| compound | symmetry | method | result |
|---|---|---|---|
| natisite-type Li2VSiO5 | - | harmonic phonons (r²SCAN+U, with PBEsol+U's Born charges) | r2SCAN+U frequency of the lowest zone-center optical mode (imaginary reported as negative) 104 cm-1; max. phonon frequency at q = 0 (r2SCAN+U, without NAC) 1004 cm-1; min ωph(q) over cell-doubling q (r2SCAN+U, < 0 if imaginary) 37 cm-1; frequency of the most unstable phonon mode from r²SCAN+U (negative, or 0 if all modes are stable) 0 cm-1; maximum phonon frequency (r2SCAN+U) 1064 cm-1; r²SCAN+U mean phonon frequency ⟨ω⟩ 451 cm-1 |
| tetragonal Mn1 Pd4 | I4/m | r²SCAN, with independent particles | k (film, λ = 248 nm) 2.21; Re(ñ) of the film at 248 nm 1.34 |
| KGaSb4 | Pnma | strained cells' stresses (r²SCAN) | longitudinal elastic constant cl (input to AMSET) 46 GPa |
| orthorhombic Ca2 Ir1 La1(041) slab | Cmcm | r²SCAN+rVV10 | surface energy σ 0.66 J m⁻² |
| orthorhombic La2 N3 Ni1(101) slab | Immm | r²SCAN | surface energy σ 1.17 J m⁻² |
| tetragonal Be1 Se2 Zn1 | I-42d | r²SCAN | LTC in the direction of easiest heat flow at 300 K from the phonon Boltzmann equation at the r2SCAN level 18.07 W/mK; lattice thermal conductivity enhancement on isotopic purification at 300 K (r2SCAN) 7.1 % |
| monoclinic Cl2 Ni2 O3 Te1 | P2_1/m | Boltzmann equation in r²SCAN+U+rVV10 | relative contribution of phonon coherences to the lattice thermal conductivity at 300 K (BTE, r2SCAN+U) 6.00 %; average phonon linewidth-to-frequency ratio at 300 K from the Boltzmann transport equation with r2SCAN+U 2.10 % |
| tetragonal Be1 S4 Zn3 | I-42m | HSE06+D3 | E_f -1.01 eV per atom |